{"formula": "baddeleyite-type hafnia", "case": "Ti_Hf-N_O, charge +2, spin 1/2, on the O site with 3 Hf at a mean 2.08 Å, about C1 symmetry, nucleus: Hf with 7 O at 2.02 to 2.25 Å, 3.04 Å from the atom with the most spin", "xc": "PBEsol on HSE06 geometries", "net spin within the atom's Voronoi cell [electrons]": 0.013}